Computed values

With HSE06, we obtain for Sb_N in wurtzite aluminium nitride (charge +2, spin 1, about Cs symmetry, nucleus: Al with 4 N at 1.84 to 1.95 Å and 1 Al at 2.58 Å, 4.68 Å from the atom with the most spin, mean of 2 alike) (remark: the isotropic part lacks core polarization) a smallest-magnitude principal component of A(²⁷Al) of 4.24 MHz, an intermediate-magnitude principal component of A(²⁷Al) of 4.44 MHz and a largest-magnitude principal component of A(²⁷Al) of 8.15 MHz.